DFT results

crystal  space group  system  theory  remark  result
Ag4Al(101) surface  I4/m, #87  slab thickness = 10.2 Å  BLYP  doubtful  average DOS within approximately ±0.2 eV of the Fermi level 0.347 states/eV per atom
Fe3GeTe2 (FGT)  P63/mmc, #194  two-dimensional (2D) nanosheet, 2-layer stack  DFT-LDA  -  average DOS within approximately ±0.2 eV of the Fermi level 0.860 states/eV per atom; electron spin polarization in an energy window around E_F -12.80 %; largest local spin magnetic moment μ_spin 2.280 μ_B
HfTa4Si3(101) surface  I4/mcm, #140  slab thickness = 6.8 Å  r²SCAN+SOC  -  average DOS within approximately ±0.2 eV of the Fermi level 0.587 states/eV per atom
ScSbSe  P4/nmm  (110) surface, 13.4 Å film  r2SCAN meta-GGA  doubtful  average DOS within approximately ±0.2 eV of the Fermi level 0.481 states/eV per atom